Simulation summary

Formula  System  Method  Remark  Result
amorphous oxide of Ga and Zn in the atomic ratio 2:1  O atom (bonded to 1 Ga and 3 Zn; 3.96 Å from the defect) at interstitial H (charge -1; as a hydroxyl; nearest metals Zn at 2.3 Å, Ga at 2.4 Å, Ga at 2.5 Å, Ga at 2.7 Å and Ga at 2.8 Å)  r2SCAN  such values missed their lab check; a learned potential made the glass; metals trap two of the electrons; includes a lasting rearrangement of the glass  quadrupole coupling C_Q of ¹⁷O -2.69 MHz; field-gradient asymmetry η 0.52
amorphous oxide of In and Zn in the atomic ratio 2:1  O atom (bonded to 4 In; 3.26 Å from the defect) at an O vacancy with one H 4.4 Å away (charge -1; as H on metal; the missing O was bonded to 2 In and 2 Zn; the metals nearest to the vacant site are In at 1.8 Å, In at 2.0 Å, Zn at 2.2 Å, Zn at 3.2 Å and In at 3.5 Å)  r2SCAN  such values missed their lab check; a learned potential made the glass; the structure isn't a minimum in HSE06; it may ionize in a larger cell; metals trap two of the electrons, and in HSE06 such forms are almost never as stable as charge +1  quadrupole coupling C_Q of ¹⁷O -2.30 MHz; field-gradient asymmetry η 0.68
amorphous oxide of In and Ga in the atomic ratio 1:1  O atom (bonded to 2 In and 1 Ga; 3.96 Å from the defect) at an O vacancy (charge 0; the missing O was bonded to 3 Ga; nearest metals Ga at 1.5 Å, Ga at 1.6 Å, Ga at 2.4 Å, In at 3.4 Å and Ga at 3.4 Å)  LAK on r²SCAN geometries  such values missed their lab check; a learned potential made the glass  quadrupole coupling C_Q of ¹⁷O 3.77 MHz
amorphous mixed oxide of indium, gallium and zinc in the atomic proportions 1:4:1  O atom (neighbours Zn at 1.92 Å (which has 3 O), In at 1.99 Å (5 O), In at 2.15 Å (6 O); 2.84 Å from the defect) at interstitial H (charge -1; as H on metal; nearest metals Zn at 1.7 Å, Zn at 1.7 Å, Ga at 2.6 Å, Ga at 3.1 Å and In at 3.3 Å)  HSE06 on r²SCAN geometries  such values missed their lab check; a learned potential made the glass; usually not the lowest form at this charge  quadrupole coupling C_Q of ¹⁷O 4.86 MHz; field-gradient asymmetry η 0.81
amorphous oxide of In and Ga in the atomic ratio 2:1  O atom (bonded to 2 In and 1 Ga at 1.83 to 2.19 Å), no defects, quench #3  HSE06 on r²SCAN geometries  such values missed their lab check; a learned potential made the glass  quadrupole coupling C_Q of ¹⁷O 5.59 MHz
amorphous mixed oxide of indium, gallium and zinc in the atomic proportions 10:1:1  O atom (neighbours Zn at 1.96 Å (which has 4 O), In at 2.15 Å (5 O), In at 2.27 Å (6 O), In at 2.33 Å (6 O); 2.14 Å from the defect) at an O vacancy (charge +2; the missing O was bonded to 2 In and 2 Zn; nearest metals Zn at 2.2 Å, In at 2.3 Å, In at 2.5 Å, Zn at 2.5 Å and In at 3.4 Å)  HSE06 on r²SCAN geometries  such values missed their lab check; a learned potential made the glass; the sign means little, as η is near 1  quadrupole coupling C_Q of ¹⁷O -2.50 MHz; field-gradient asymmetry η 0.83
amorphous mixed oxide of indium, gallium and zinc in the atomic proportions 2:1:3  O atom (neighbours Zn at 1.90 Å (which has 4 O), Zn at 1.97 Å (4 O), Zn at 1.99 Å (4 O), In at 2.17 Å (5 O); 2.78 Å from the defect) at an O vacancy holding one H (charge -1; as H on metal; the missing O was bonded to 1 In, 1 Ga and 1 Zn; nearest metals Zn at 1.7 Å, Ga at 1.7 Å, In at 2.3 Å, In at 2.8 Å and Zn at 3.2 Å)  LAK on r²SCAN geometries  such values missed their lab check; a learned potential made the glass; it may ionize in a larger cell; metals trap two of the electrons, and in HSE06 such forms are almost never as stable as charge +1; the sign means little, as η is near 1  quadrupole coupling C_Q of ¹⁷O 1.69 MHz; field-gradient asymmetry η 0.93
amorphous Ga-Zn oxide (Ga:Zn = 5:1)  O atom (bonded to 3 Ga; 3.42 Å from the defect) at an O vacancy (charge +2; the missing O was bonded to 3 Ga; nearest metals Ga at 1.6 Å, Ga at 2.2 Å, Ga at 2.6 Å, Ga at 3.3 Å and Ga at 3.4 Å)  r2SCAN  such values missed their lab check; a learned potential made the glass; includes a lasting rearrangement of the glass; the sign means little, as η is near 1  quadrupole coupling C_Q of ¹⁷O 4.57 MHz; field-gradient asymmetry η 0.93